Calculated properties

CePdP (space group P6₃/mmc, no. 194), B dopant on a P site, substituted fraction x = 1/8
functional: PBEsol
remark: doubtful: the average over energy may be far from the value at the Fermi level itself, and can even change the other way
spin polarisation near the Fermi level: 54.13 %

Cu₂Ti₃CrS₈ (space group R-3m, no. 166), neutral antisite Cu on the Ti sublattice, supercell of 28 atoms
functional: r2SCAN+rVV10
remark: not the ground state; doubtful
spin polarisation near the Fermi level: 10.26 %
net spin moment of the cell: 4.774 μB

MgVF₆ (space group R-3, no. 148), neutral Mg vacancy, supercell of 32 atoms
functional: r2SCAN
spin polarisation near the Fermi level: 99.97 %
net spin moment of the cell: 2 μB
largest spin moment on one atom: 0.785 μB

FeRh5Ga4 (space group P4/mmm), (110) surface, 4.2 Å film
functional: r2SCAN
remark: doubtful
spin polarisation near the Fermi level: -30.32 %

MgCu₄Bi (space group F-43m, no. 216), Mn dopant on a Cu site, substituted fraction x = 1/16
functional: r2SCAN+rVV10
spin polarisation near the Fermi level: -3.54 %
net spin moment of the cell: 4.282 μB
largest spin moment on one atom: 4.020 μB

MnCo₂Ge (space group Fm-3m, no. 225), In dopant on a Co site, substituted fraction x = 1/16
functional: r2SCAN
remark: doubtful: the average over energy may be far from the value at the Fermi level itself, and can even change the other way
spin polarisation near the Fermi level: 51.08 %

Fe₆CoPt₂Ni(110) (space group P4mm, no. 99), 5.8 Å thick film
functional: r2SCAN
remark: doubtful
spin polarisation near the Fermi level: -60.69 %

HfTiVSe₆, neutral Se vacancy (next to 2 Ti and 1 V) in a sheet, supercell of 27 atoms
functional: HSE06
spin polarisation near the Fermi level: 68.54 %
net spin moment of the cell: 5 μB
largest spin moment on one atom: 1.807 μB

YbMn₂Ge₂(100) (space group I4/mmm, no. 139), 5.8 Å thick film
functional: PBEsol
spin polarisation near the Fermi level: -38.63 %
largest spin moment on one atom: 2.731 μB

Sc₂Co₃Al (space group R-3m, no. 166), Cd dopant on an Al site, substituted fraction x = 1/4
functional: HISS
spin polarisation near the Fermi level: -1.25 %
net spin moment of the cell: 17.34 μB
largest spin moment on one atom: 1.967 μB

VCo₉Al₂ (space group P4/mmm, no. 123), neutral Al vacancy, supercell of 48 atoms
functional: PBEsol
remark: doubtful: the cells may be in different spin or electronic states, so their differences needn't come from the stated change
spin polarisation near the Fermi level: -54.64 %
net spin moment of the cell: 39.25 μB

BaYCo₄P₄ (space group P4/mmm, no. 123), neutral N interstitial defect, supercell of 40 atoms
functional: HSE06
spin polarisation near the Fermi level: 4.45 %
net spin moment of the cell: 13.74 μB
largest spin moment on one atom: 1.010 μB